Q: What does HSE06 give for Cd3STe2 (P31m, No. 157) (carriers: both)?
A: The smallest principal electron effective mass (HSE06) is 0.12 m_e, the HSE06 electron effective mass along the heaviest direction is 0.14 m_e, the assured DOS mass md* for electrons from HSE06 is 0.13 m_e, the Nv*K* (electrons, HSE06) is 0.9, the assured Nv*K* for electrons (HSE06) is 0.9 and the HSE06 minimum direct CB1–CB2 splitting near the CBM is 1.52 eV.

Task: estimate the HSE06 result for alpha-GaGeLiO4 (carriers: electrons).
Answer: smallest principal electron effective mass (HSE06) 0.42 m_e, HSE06 electron effective mass along the heaviest direction 0.44 m_e, density of states effective mass for electrons mde with the HSE06 hybrid functional 0.43 m_e, assured DOS mass md* for electrons from HSE06 0.43 m_e, Nv*K* (electrons, HSE06) 1 and assured Nv*K* for electrons (HSE06) 1

Task: estimate the HSE06 result for CuPS (P31, No. 144) (carriers: electrons).
Answer: smallest principal electron effective mass (HSE06) 0.36 m_e, HSE06 electron effective mass along the heaviest direction 0.73 m_e, assured DOS mass md* for electrons from HSE06 1.30 m_e, Nv*K* (electrons, HSE06) 3.6, assured Nv*K* for electrons (HSE06) 3.6 and HSE06 minimum direct CB1–CB2 splitting near the CBM 0.01 eV

Task: estimate the HSE06 result for CaO5Tl8 (R-3m, No. 166) (carriers: both).
Answer: smallest principal electron effective mass (HSE06) 0.38 m_e, density of states effective mass for electrons mde with the HSE06 hybrid functional 1.49 m_e, assured DOS mass md* for electrons from HSE06 1.49 m_e, Nv*K* (electrons, HSE06) 4.3, assured Nv*K* for electrons (HSE06) 4.3 and HSE06 minimum direct CB1–CB2 splitting near the CBM 0.15 eV

Q: What does HSE06 give for GeHfS4Sn (Pnma, No. 62) (carriers: electrons)?
A: The smallest principal electron effective mass (HSE06) is 0.24 m_e, the HSE06 electron effective mass along the heaviest direction is 12.14 m_e, the assured DOS mass md* for electrons from HSE06 is 1.70 m_e, the Nv*K* (electrons, HSE06) is 9.9, the assured Nv*K* for electrons (HSE06) is 3.9 and the HSE06 minimum direct CB1–CB2 splitting near the CBM is 0.00 eV.

Q: What does HSE06 give for GeSe (Pmc21, No. 26) (carriers: electrons)?
A: The smallest principal electron effective mass (HSE06) is 0.13 m_e, the HSE06 electron effective mass along the heaviest direction is 27.33 m_e, the assured DOS mass md* for electrons from HSE06 is 0.39 m_e, the Nv*K* (electrons, HSE06) is 2.6, the assured Nv*K* for electrons (HSE06) is 2.6 and the HSE06 minimum direct CB1–CB2 splitting near the CBM is 0.25 eV.

Q: What does HSE06 give for As2Li2Si (Fdd2, No. 43) (carriers: both)?
A: The smallest principal electron effective mass (HSE06) is 0.39 m_e, the HSE06 electron effective mass along the heaviest direction is 0.63 m_e, the assured DOS mass md* for electrons from HSE06 is 1.10 m_e, the Nv*K* (electrons, HSE06) is 3.2, the assured Nv*K* for electrons (HSE06) is 3.2 and the HSE06 minimum direct CB1–CB2 splitting near the CBM is 0.00 eV.

Task: estimate the HSE06 result for In2Se3 (P63mc) (carriers: both).
Answer: smallest principal electron effective mass (HSE06) 0.28 m_e, HSE06 electron effective mass along the heaviest direction 0.93 m_e, assured DOS mass md* for electrons from HSE06 1.41 m_e, Nv*K* (electrons, HSE06) 7.5, assured Nv*K* for electrons (HSE06) 7.5 and HSE06 minimum direct CB1–CB2 splitting near the CBM 0.00 eV

Q: What does HSE06 give for Se2TeZr (Pnma, No. 62) (carriers: both)?
A: The smallest principal electron effective mass (HSE06) is 0.10 m_e, the HSE06 electron effective mass along the heaviest direction is 4.26 m_e, the assured DOS mass md* for electrons from HSE06 is 1.47 m_e, the Nv*K* (electrons, HSE06) is 11.8, the assured Nv*K* for electrons (HSE06) is 11.8 and the HSE06 minimum direct CB1–CB2 splitting near the CBM is 0.00 eV.

Task: estimate the HSE06 result for GaGeNaO4 (Pnma, No. 62) (carriers: electrons).
Answer: smallest principal electron effective mass (HSE06) 0.28 m_e, HSE06 electron effective mass along the heaviest direction 0.39 m_e, density of states effective mass for electrons mde with the HSE06 hybrid functional 0.33 m_e, assured DOS mass md* for electrons from HSE06 0.33 m_e, Nv*K* (electrons, HSE06) 1 and assured Nv*K* for electrons (HSE06) 1

Q: What does HSE06 give for GaInO4Zn (Imma, No. 74) (carriers: electrons)?
A: The smallest principal electron effective mass (HSE06) is 0.25 m_e, the HSE06 electron effective mass along the heaviest direction is 0.27 m_e, the assured DOS mass md* for electrons from HSE06 is 0.25 m_e, the Nv*K* (electrons, HSE06) is 1, the assured Nv*K* for electrons (HSE06) is 1 and the minimum vertical separation between the two lowest conduction bands near the CBM (HSE06, up to 5 eV) is 3.71 eV.

Q: What does HSE06 give for BaCa2MgCd5AsP5 (Cm) (carriers: electrons)?
A: The smallest principal electron effective mass (HSE06) is 0.14 m_e, the HSE06 electron effective mass along the heaviest direction is 0.14 m_e, the assured DOS mass md* for electrons from HSE06 is 0.13 m_e, the Nv*K* (electrons, HSE06) is 0.9, the assured Nv*K* for electrons (HSE06) is 0.9 and the HSE06 minimum direct CB1–CB2 splitting near the CBM is 0.32 eV.

Q: What does HSE06 give for CdNa4P2 (Cc, No. 9) (carriers: electrons)?
A: The smallest principal electron effective mass (HSE06) is 0.12 m_e, the HSE06 electron effective mass along the heaviest direction is 0.14 m_e, the assured DOS mass md* for electrons from HSE06 is 0.12 m_e, the Nv*K* (electrons, HSE06) is 0.9, the assured Nv*K* for electrons (HSE06) is 0.9 and the HSE06 minimum direct CB1–CB2 splitting near the CBM is 0.87 eV.